Calculated properties

monoclinic (P21/c) HfO2 with V on 12.5% of the cation sites and N on 6.25% of the anion sites (stress-free, one quasi-random Hf28V4O60N4 cell) was studied in r2SCAN+rVV10, where its effective coordination number around V equals 3.6.